[r²SCAN] Ti2Nb5Mo4 [C2/m]: bulk modulus = 184 GPa